Simulation summary

Compound  Symmetry  Functional  Result
PbSn2GeTe4  #10  r2SCAN+rVV10  effective mass m_n* for electrons 19° away from the c axis 0.10 m0; m_n* at 19° to the bc-plane normal 0.16 m0; effective mass of electrons along the crystallographic b axis 0.28 m0
Tl2HgSnCl4  #12  r2SCAN+rVV10  effective mass of electrons along the crystallographic b axis 0.32 m0; electron effective mass along [101] 0.37 m0; effective mass m_n* for electrons 20° away from the c axis 0.52 m0
K5AuP2  P63/mmc  r2SCAN+rVV10  m_e* in the ab plane 0.41 m0; c-axis electron effective mass 0.23 m0
GeS  P42/mnm  r²SCAN  m_e* in the ab plane 0.35 m0; c-axis electron effective mass 0.28 m0
BaSrTcO4  #107  r²SCAN  m_e* in the ab plane 1.4 m0; c-axis electron effective mass 1.3 m0
TlErP2Se6  P21  r2SCAN+rVV10  electron mass 17° off the a-axis 1.0 m0; effective mass of electrons along the crystallographic b axis 1.6 m0; m_e* (17° from c*) 2.5 m0
KPbTbCl6  #163  r2SCAN+rVV10  m_e* in the ab plane 2.7 m0; c-axis electron effective mass 3.5 m0
CsLa2AgS4  Cmcm  r2SCAN+rVV10  conduction-band effective mass along a 0.47 m0; effective mass of electrons along the crystallographic b axis 1.2 m0; c-axis electron effective mass 3.0 m0